Simulation summary

DFT (PBEsol) predicts that H-type lanthanum disilicate (+0.75% uniaxial deformation along [010]) has an energy relative to the unstrained cell of 0.324 meV/atom and a uniaxial stress, positive in tension of 1.058 GPa.